Simulation summary

Within DFT-PBEsol, FeNi2Pt (Pmmm, #47) is found to have a net spin moment of 1.07 μ_B/atom. BaSrIrO4 (I4mm, #107) (-2.4% biaxial strain parallel to (001)) was studied in DFT (LDA), where its electronic density of states near the Fermi level (within about 0.2 eV) equals 0.492 states/eV per atom. Within DFT-PBE, DyCo2Ni (R-3m) is found to have a unit cell dimension a of 4.899 Å and a unit-cell parameter c of 24.83 Å. ilmenite ZnSnO3 (+1.5% biaxial strain parallel to (0001)) was studied in PET-OMat-S (machine-learned potential), where its min. optical phonon freq. at Γ (imag. as negative) equals 102.2 1/cm. ZrN (P63/mmc, #194) ((10-10) in-plane biaxial strain of +2.25%, no out-of-plane cell relaxation) was studied in DFT-PBE, where its average distance from each atom to its closest neighbor equals 2.311 Å, its minimum distance from N to its nearest neighbors equals 2.311 Å and its first-shell N bond distance (max.) equals 2.346 Å. Ge3SiO8 (P2/m, #10) (+2% biaxial strain parallel to (100)) was studied in PW91, where its directionally averaged hole effective mass (harmonic mean) equals 1.633 mₑ, its strain energy equals 9.208 meV/atom and its average in-plane stress (σxx + σyy)/2 (tensile > 0) equals 8.101 GPa. Within DFT (LDA), Ti4CN3 (Pmmm, #47) (-3% biaxial strain parallel to (010)) is found to have a first-shell C bond distance (max.) of 2.125 Å and an out-of-plane strain ε⊥ for the (010) orientation of 1.495 %. A free-standing 2D crystal of MnBr2 (+1.5% in-plane biaxial strain) was studied in r²SCAN0, where its calculated VBM–CBM gap equals 5.78 eV. Within DFT-PBE, Pb4CGe3 (Amm2) is found to have a heat of formation of 0.64 eV/atom. Within DFT-PBEsol, FeNiO2 (R-3m) is found to have an electronic density of states near the Fermi level (within about 0.4 eV) of 0.925 states/eV per atom, a spin polarization ratio near the Fermi energy of -70.46 % and a max. atomic spin moment ms of 3.600 μB. Pt2Ge (P63/mmc, #194) (at 6 GPa) was studied in DFT-PBE, where its electronic density of states near the Fermi level (within about 0.2 eV) equals 0.658 states/eV per atom. cubic perovskite YAlO3 (Pm-3m) was studied in DFT-PBE, where its min. optical phonon freq. at Γ (imag. as negative) equals -100.8 1/cm. LaLuSc2O6 (R3, #146) was studied in PW91, where its calculated minimum direct band gap equals 4.189 eV. SiGe (Pmma, #51) was studied in GFN1-xTB (tight binding), where its min. optical phonon freq. at Γ (imag. as negative) equals 83.31 1/cm. Within DFT-r2SCAN, SnSiGe2 (Cm, #8) (+1% biaxial strain parallel to (001)) is found to have a first-shell Si bond distance (max.) of 2.470 Å and an out-of-plane strain ε⊥ for the (001) orientation of -0.618 %. Within DFT-PBE, TaVN2 (Pmm2) (-3% uniaxial strain along [100], other dimensions held) is found to have an electronic density of states near the Fermi level (within about 0.2 eV) of 0.113 states/eV per atom, a strain energy of 24.30 meV/atom and a uniaxial stress (tension positive) of -27.04 GPa.